La₂AlGaO₆ in R3̄, at 15 GPa by DFT-PBE => atomic volume 10.8 Å^3/atom
Sc₄O₃S₃ in P2/m, at 16 GPa by DFT-r2SCAN (remark: doubtful: the cell's symmetry or starting geometry may have kept it from a lower structure) => atomic volume 13.6 Å^3/atom
Ga₂AlPAs₂ in Cm, +2% biaxial strain in the (001) plane by PET-OMAD-S (machine-learned potential) => atomic volume 22.4 Å^3/atom
LaIrGe in I4₁md by DFT-PBE => atomic volume 23.0 Å^3/atom
MgCd₃Zn₂S₆ in P3m1, -0.75% uniaxial strain along [1-100] by DFT-PBE => atomic volume 23.4 Å^3/atom
ZrTiV₂O₈ in C222, -1% uniaxial strain along [100] by PET-OMat-S (machine-learned potential) => atomic volume 12.3 Å^3/atom
PtNi₃Ge₄ in Cmmm, at 2 GPa by DFT-PBEsol => atomic volume 13.2 Å^3/atom
BaCd₂P₂ in P3̄m1 by PET-MAD-S 1.6 (machine-learned potential) => atomic volume 25.8 Å^3/atom